[DFT-r2SCAN] EuSi₇N₁₀ (space group Pc): net moment = 0.39 μB per atom
[r²SCAN+U] Ba₂Ni(OH)₆ (space group P2₁/c): net moment = 0.00 μB per atom
[DFT-r2SCAN] Ba6IrIn2 (space group P21/c): net moment = 0.33 μB per atom
[r²SCAN+U+rVV10] RbLiMnI₄ (rubidium lithium manganese iodide) (space group I-4): net moment = 0.00 μB per atom
[DFT-r2SCAN] Ce4Pd12Sn25 (space group Im-3): net moment = 0.00 μB per atom
[DFT-r2SCAN] Sc-Zr compound Sc₃Zr (space group Pmm2): net moment = 0.00 μB per atom
[r²SCAN+U] NaCuGaF₆ (sodium copper gallium fluoride) (space group C2/c): net moment = 0.11 μB per atom
[DFT-r2SCAN] Ti-Au-Zn compound TiAuZn (space group P6₃/mmc): net moment = 0.00 μB per atom
[DFT-r2SCAN] Li5PuSe4 (space group Immm): net moment = 0.00 μB per atom
[r²SCAN+U] YPu₄O₁₀ (yttrium plutonium oxide) (space group I4/m): net moment = 1.00 μB per atom
[DFT-r2SCAN] LaY2Ag (space group P4/mmm): net moment = 0.00 μB per atom
[DFT-r2SCAN] V-Ir-Pd compound VIr₂Pd (space group Ama2): net moment = 0.00 μB per atom
[DFT-r2SCAN] BaGd₂Si₂S₈ (space group Cc): net moment = 0.00 μB per atom
[r²SCAN+rVV10] Cs₂TcICl₅ (space group I4mm): net moment = 0.00 μB per atom
[DFT-r2SCAN] Eu3Cu2Zn2P4 (space group P-3m1): net moment = 1.91 μB per atom
[DFT-r2SCAN] AuPu(PO4)2 (space group C2/m): net moment = 0.25 μB per atom
[DFT-r2SCAN] Y5Ru2Pt (space group I4/mcm): net moment = 0.07 μB per atom
[DFT-r2SCAN] La₃Cu₂Zn₂Si₄ (lanthanum copper zinc silicide) (space group Immm): net moment = 0.04 μB per atom
[DFT-r2SCAN] Ti-Mn-Pd compound TiMnPd₆ (space group P4/mmm): net moment = 0.00 μB per atom
[r²SCAN+U] Ce₂SeF₄ (space group R-3m): net moment = 0.00 μB per atom
[r²SCAN+U] Ca₂FeNbO₆ (calcium iron niobium oxide) (space group P2₁/c): net moment = 0.00 μB per atom
[DFT-r2SCAN] Ba-Mg-Ir-Ga compound BaMgIrGa₂ (space group P4/mmm): net moment = 0.09 μB per atom
[r²SCAN+U] KLiUBr₆ (potassium lithium uranium bromide) (space group P-31c): net moment = 0.22 μB per atom
[DFT-r2SCAN] Fe-Pt-Ag compound Fe₂Pt₈Ag (space group C2/m): net moment = 0.84 μB per atom